DFT results

Task: estimate the DFT (PBEsol) result for As substituting for Si (next to 3 Si, 5 Ta and 2 V) in Ta4V2Si5 (C2/c) (1 in 20).
Answer: density of states within about 0.4 eV of the Fermi energy 0.560 states/eV per atom

Q: What does DFT (PBEsol) give for Ru substituting for Fe in CrFePt6 (P4/mmm) (1 in 4) (remark: doubtful)?
A: The density of states within about 0.4 eV of the Fermi energy is 1.231 states/eV per atom, the spin polarization near the Fermi level is 13.41 %, the net spin magnetisation per cell is 22.08 μB and the maximum local spin moment is 3.216 μB.

Q: What does DFT (r2SCAN) give for a Ta atom occupying a vanadium lattice site in rhombohedral CrV₃Zr₂ (#166) (1 in 12)?
A: The density of states within about 0.4 eV of the Fermi energy is 1.336 states/eV per atom.

Q: What does DFT (r2SCAN) give for a neutral vacant Mg site (site 1 of 2) in tetragonal In₅AgMg₄ (#123) (40-atom cell)?
A: The density of states within about 0.4 eV of the Fermi energy is 0.373 states/eV per atom.

Q: What does AM05 give for cubic CuAuSi (#216) (remark: doubtful)?
A: The density of states within about 0.4 eV of the Fermi energy is 0.388 states/eV per atom.

Q: What does HSE12 give for a Re atom occupying a Mo lattice site in rhombohedral Ni₂MoSi₃ (#160) (1 in 4)?
A: The density of states within about 0.4 eV of the Fermi energy is 0.308 states/eV per atom.

Task: estimate the DFT (PBEsol) result for Mn substituting for Co (site 2 of 2) in NbWIr3Co3 (Amm2) (1 in 12).
Answer: density of states within about 0.4 eV of the Fermi energy 0.756 states/eV per atom, spin polarization near the Fermi level -0.02 %, net spin magnetisation per cell 0.350 μB and maximum local spin moment 0.083 μB

Q: What does DFT (PBEsol) give for a neutral Pd vacancy (site 5 of 7) in Fe3Pd13 (Amm2) (32-atom cell)?
A: The density of states within about 0.4 eV of the Fermi energy is 0.967 states/eV per atom, the spin polarization near the Fermi level is -31.36 %, the net spin magnetisation per cell is 27.86 μB and the maximum local spin moment is 3.333 μB.

Q: What does DFT-LDA give for In substituting for Sn in VSnS2Se2 (P-3m1) (1 in 4)?
A: The density of states within about 0.4 eV of the Fermi energy is 0.527 states/eV per atom, the spin polarization near the Fermi level is 39.27 %, the net spin magnetisation per cell is 3.407 μB and the maximum local spin moment is 0.926 μB.

Q: What does DFT (r2SCAN) give for a neutral vacant P site in tetragonal Rh₅Sc₂P₂ (#123) (36-atom cell)?
A: The density of states within about 0.4 eV of the Fermi energy is 0.559 states/eV per atom.

Q: What does DFT (r2SCAN) give for tetragonal Al₄Mo₃ (#139)?
A: The density of states within about 0.4 eV of the Fermi energy is 0.634 states/eV per atom.

Task: estimate the GAM result for Sc6Hf3TiN8 (Cm).
Answer: density of states within about 0.4 eV of the Fermi energy 0.363 states/eV per atom